DFT results

According to PET-OMAD-S (machine-learned potential), monoclinic Li2LuBiTe4 [P2/m, no. 10] has a B0 of 29 GPa.